Task: estimate the r2SCAN with spin–orbit coupling result for monoclinic Cs₅IO₆ [C2/m].
Answer: valence-band spin splitting 0.00 meV, linear-in-k valence-band spin-splitting parameter 0.00 eV Å, magnitude of the conduction-band spin splitting 0.00 meV and k-linear conduction-band spin-splitting coefficient 0.00 eV Å

Task: estimate the r2SCAN result for orthorhombic Sc-Ni-Pt compound Sc₆NiPt₅ [Cmmm].
Answer: reflectance at 450 nm 22 %, reflectance at 550 nm 49 %, reflectance at 633 nm 59 % and reflectance at 650 nm 60 %

Task: estimate the r2SCAN result for rhombohedral ordered Sr₀.₇₅Ca₀.₂₅Pd₂ [R3m].
Answer: bulk modulus B0 94 GPa

Q: What does r2SCAN give for monoclinic magnesium ruthenium oxide (MgRuO₄) [P2₁/c]?
A: The average Bader charge of Mg is 1.77 e, the average Bader charge of Ru is 2.30 e and the average Bader charge of O is -1.02 e.

Task: estimate the r2SCAN result for the 151Eu Mössbauer spectrum of Eu2SiO4(CO3) [P-1].
Answer: mean isomer shift δ with respect to EuF₃ 0.9 mm/s

Q: What does r2SCAN give for hexagonal Mg₂Ge (magnesium germanide) [P-62m]?
A: The ρ × λ (worst axis) is 61.0 ×10⁻¹⁶ Ω m².

Task: estimate the r2SCAN result for SrZn3Al2 [P6/mmm].
Answer: orbital-resolved DOS at EF for Sr 4d (eV⁻¹ per Sr atom) 0.42, orbital-resolved DOS at EF for Zn 3d (eV⁻¹ per Zn atom) 0.011 and orbital-resolved DOS at EF for Al 3p (eV⁻¹ per Al atom) 0.26

Task: estimate the HSE06 result for Mn4FeO8 [C2/m].
Answer: calculated band gap 1.46 eV